DFT results

When a cluster of 5 Sb atoms on the clean Ti termination of TiN(111) (unreacted with the surface) is calculated with PBEsol (remark: the same calculation in r2SCAN+rVV10 missed its lab check; includes a change of the slab's own moment; a larger cell may hold a lower, longer shape; the slab's magnetism may be an artefact; the heaped form may be barely stable, or a saddle), the energy of the heaped or upright form less the flat-lying form is 5.00 eV.